DFT results

CHC adsorbed on N-precovered Rh(111) with 4.0 N atoms per nm² (cell cross-section 1.01 nm^2) was studied in rev-vdW-DF2, where its net Bader charge on the adsorbate equals -0.39 e, its work function change on adsorption equals -0.26 eV and its highest harmonic wavenumber of the adsorbate equals 3148 cm-1.

Within r²SCAN+rVV10, SO$_2$ adsorbed on Si(111)-(1×1)-H with monolayer H termination of the top Si atoms (associative (non-dissociative) adsorption at 0.87 nm⁻²) is found to have a net Bader charge on the adsorbate of -0.05 e and a vacuum level shift on adsorption of -0.05 eV.

MoCl$_5$(ads) on TiN(111) with NH termination, one NH on every next nitrogen lattice site (associative (non-dissociative) adsorption at 1.08 nm⁻²) was studied in r²SCAN+rVV10 (remark: an idealized termination), where its net Bader charge on the adsorbate equals -0.87 e, its work function change on adsorption equals 3.03 eV and its magnitude of the adsorbate's Hirshfeld spin moment equals 2.01 μB.

N$_2$O on the (0001) face of low-quartz SiO$_2$ bearing 9.7 geminal silanol groups per nm² (associative (non-dissociative) adsorption at 0.70 nm⁻²) was studied in r²SCAN+rVV10, where its net Bader charge on the adsorbate equals -0.01 e and its vacuum level shift on adsorption equals -0.01 eV.

Within rev-vdW-DF2, the CH$_3$C(CH$_2$)(CH$_3$)NH$_2$/Ru(0001) adsorption system is found to have a net Bader charge on the adsorbate of -0.16 e, a work function change on adsorption (one adsorbate per 1.02 nm²) of -1.23 eV and a highest harmonic wavenumber of the adsorbate of 3376 cm-1.

Within rev-vdW-DF2, OH* on Si-terminated Mo$_5$Si$_3$(110) is found to have a net Bader charge on the adsorbate of -0.56 e, a work function change on adsorption (one adsorbate per 1.01 nm²) of -0.18 eV and a highest harmonic wavenumber of the adsorbate of 3615 cm-1.

Within rev-vdW-DF2, Mo((CH3)3CNH)((CH3)3CN)(NH3) adsorbed on Mo/N-terminated β-Mo2N(001) (remark: the program warned about an electronic state) is found to have a net Bader charge on the adsorbate of -0.38 e, a work function change on adsorption (one adsorbate per 1.62 nm²) of -1.14 eV and a highest harmonic wavenumber of the adsorbate of 3427 cm-1.

Within r²SCAN+rVV10, Hf(NMe2)4 adsorbed on bare hexagonal La2O3(0001) (coverage 0.83 per nm², intact) is found to have a net Bader charge on the adsorbate of -0.05 e and a vacuum level shift on adsorption of -0.04 eV.

Within r²SCAN+rVV10, atomic Cl adsorbed on hydroxylated α-Al2O3(1-102), with 4.1 terminal OH and 4.1 bridging OH per nm² (0.82 adsorbates per nm²) is found to have a net Bader charge on the adsorbate of -0.44 e, a vacuum level shift on adsorption of -0.01 eV and a magnitude of the adsorbate's Hirshfeld spin moment of 0.46 μB.

SiCl$_4$ adsorbate on the clean (111) surface of gold (associative (non-dissociative) adsorption at 0.86 nm⁻²) was studied in r²SCAN+rVV10 (remark: the real surface's reconstruction is left out), where its net Bader charge on the adsorbate equals 0.01 e and its work function change on adsorption equals -0.33 eV.

Within r²SCAN+rVV10, Al(NMe2)3 adsorbed on Ir(111), with a quarter layer of O in fcc hollows (2×2) (associative (non-dissociative) adsorption at 0.98 nm⁻²) is found to have a net Bader charge on the adsorbate of 0.95 e and a work function change on adsorption of -1.76 eV.

AlCl2 adsorbed on Mo(321) was studied in rev-vdW-DF2 (remark: some starts fell apart, so it may be short-lived), where its net Bader charge on the adsorbate equals -0.23 e, its work function change on adsorption (one adsorbate per 1.11 nm²) equals 0.08 eV and its highest harmonic wavenumber of the adsorbate equals 340 cm-1.

Within r²SCAN+rVV10, ZrCp(NMe2)3 adsorbed on chlorinated monoclinic HfO2(-111), with 2.3 terminal Cl and 6.9 bridging Cl per nm² (associative (non-dissociative) adsorption at 0.76 nm⁻²) is found to have a net Bader charge on the adsorbate of 0.03 e and a vacuum level shift on adsorption of -0.18 eV.

Within r²SCAN+rVV10, CO adsorbed on Si$_{0.5}$Ge$_{0.5}$(100) with OH on the Si and H on the Ge of each dimer, on alternate sides of the row (associative (non-dissociative) adsorption at 0.82 nm⁻²) (remark: one random arrangement of the alloy; at best metastable, as a reacted form is lower in r2SCAN+rVV10) is found to have a net Bader charge on the adsorbate of 0.01 e and a vacuum level shift on adsorption of 0.01 eV.

CO* on Al/Ni-terminated NiAl(110) precovered with 5.3 Al(CH$_3$)/nm² (cell cross-section 0.94 nm^2) was studied in rev-vdW-DF2, where its net Bader charge on the adsorbate equals -0.32 e, its work function change on adsorption equals 0.11 eV and its highest harmonic wavenumber of the adsorbate equals 1931 cm-1.

Al(acac) adsorbed on Cu(111) (acac: acetylacetonate) was studied in rev-vdW-DF2, where its net Bader charge on the adsorbate equals 0.86 e, its work function change on adsorption (one adsorbate per 0.9 nm²) equals -1.46 eV and its highest harmonic wavenumber of the adsorbate equals 3119 cm-1.

Ru(EtCp)2 adsorbed on β-Si3N4(0001) with 6.0 NH2 and 6.0 NH per nm² (coverage 0.67 per nm², intact) was studied in r²SCAN+rVV10, where its net Bader charge on the adsorbate equals -0.01 e and its vacuum level shift on adsorption equals 0.05 eV.

Within rev-vdW-DF2, Ni(tmeda)(CH3)Cl adsorbed on Ni(111) (tmeda: tetramethylethylenediamine) is found to have a net Bader charge on the adsorbate of -0.14 e, a work function change on adsorption (one adsorbate per 1.32 nm²) of -1.83 eV and a highest harmonic wavenumber of the adsorbate of 3057 cm-1.

CH$_3$CHCH* on Si-terminated NbSi$_2$(10-12) was studied in rev-vdW-DF2, where its net Bader charge on the adsorbate equals -0.83 e, its work function change on adsorption (one adsorbate per 1.53 nm²) equals -0.42 eV and its highest harmonic wavenumber of the adsorbate equals 3021 cm-1.

Within r²SCAN+rVV10, HI adsorbate on the clean (0001) surface of cobalt (associative (non-dissociative) adsorption at 1.19 nm⁻²) (remark: at best metastable, as a reacted form is lower in r2SCAN+rVV10) is found to have a net Bader charge on the adsorbate of 0.06 e, a work function change on adsorption of -0.90 eV and a magnitude of the adsorbate's Hirshfeld spin moment of 0.03 μB.

Within rev-vdW-DF2, CHCHCHC* on Al-terminated RuAl(100) is found to have a net Bader charge on the adsorbate of -2.17 e, a work function change on adsorption (one adsorbate per 1.07 nm²) of 0.35 eV and a highest harmonic wavenumber of the adsorbate of 3002 cm-1.

BO on δ-Ni$_2$Si(100), Ni-terminated, in the b < a < c axis setting was studied in rev-vdW-DF2, where its net Bader charge on the adsorbate equals -0.34 e, its work function change on adsorption (one adsorbate per 1.05 nm²) equals 0.45 eV and its highest harmonic wavenumber of the adsorbate equals 1589 cm-1.

Within rev-vdW-DF2, SiH$_3$SiHSiH$_3$ on the Si/Ti-terminated C54 TiSi$_2$(131) surface (a < b < c setting) is found to have a net Bader charge on the adsorbate of -1.06 e, a work function change on adsorption (one adsorbate per 1.11 nm²) of 0.27 eV and a highest harmonic wavenumber of the adsorbate of 2113 cm-1.

Within rev-vdW-DF2, Ta(N(CH3)2)3 adsorbed on N-terminated ε-TaN(10-11) is found to have a net Bader charge on the adsorbate of 0.04 e, a work function change on adsorption (one adsorbate per 1.96 nm²) of -0.79 eV and a highest harmonic wavenumber of the adsorbate of 3053 cm-1.

H$_2$O$_2$ adsorbed on the clean β-Ga$_2$O$_3$(010) surface (associative (non-dissociative) adsorption at 0.73 nm⁻²) was studied in r²SCAN+rVV10 (remark: the surface is metastable, as it has a lower form; at best metastable, as a reacted form is lower in r2SCAN+rVV10), where its net Bader charge on the adsorbate equals 0.03 e and its vacuum level shift on adsorption equals -0.11 eV.

Within rev-vdW-DF2, NH* on Al-terminated Al$_3$Ti(110) is found to have a net Bader charge on the adsorbate of -1.55 e, a work function change on adsorption (one adsorbate per 1.4 nm²) of -0.17 eV and a highest harmonic wavenumber of the adsorbate of 3423 cm-1.

Hf(NEt2)4 adsorbed on bare W(110) (associative (non-dissociative) adsorption at 0.67 nm⁻²) was studied in r²SCAN+rVV10, where its net Bader charge on the adsorbate equals -0.44 e and its work function change on adsorption equals -1.92 eV.

CH$_2$NC adsorbed on the (010) surface of NiSi with mixed Ni/Si termination (lattice parameters b < a < c) was studied in rev-vdW-DF2, where its net Bader charge on the adsorbate equals -1.95 e, its work function change on adsorption (one adsorbate per 1.16 nm²) equals -0.17 eV and its highest harmonic wavenumber of the adsorbate equals 2998 cm-1.

Within rev-vdW-DF2, CHCHCHCHCH* on Al-terminated θ-CuAl$_2$(001) is found to have a net Bader charge on the adsorbate of -3.44 e, a work function change on adsorption (one adsorbate per 1.46 nm²) of -0.03 eV and a highest harmonic wavenumber of the adsorbate of 2969 cm-1.

MoO$_2$Cl$_2$/freestanding 1L-MoS$_2$ with V_S in the top S plane at a concentration of 1 per 16 sites of that plane (associative (non-dissociative) adsorption at 0.72 nm⁻²) was studied in r²SCAN+rVV10 (remark: at best metastable, as a reacted form is lower in r2SCAN+rVV10), where its net Bader charge on the adsorbate equals -0.03 e and its vacuum level shift on adsorption equals 0.19 eV.

Rh(cyclo[CCHCHCHCH])(CO)2 adsorbed on Si-terminated MnP-type RhSi(011) (axes b < a < c) was studied in rev-vdW-DF2, where its net Bader charge on the adsorbate equals -1.45 e, its work function change on adsorption (one adsorbate per 1.58 nm²) equals 0.08 eV and its highest harmonic wavenumber of the adsorbate equals 3118 cm-1.

Within rev-vdW-DF2, Co(PF$_3$)$_2$ adsorbed on CoSi(100) exposing both Co and Si atoms (remark: a bond is so stretched that an adsorbate may be little more than its pieces; some starts fell apart, so it may be short-lived) is found to have a net Bader charge on the adsorbate of -0.45 e, a work function change on adsorption (one adsorbate per 1.17 nm²) of 0.32 eV and a highest harmonic wavenumber of the adsorbate of 822 cm-1.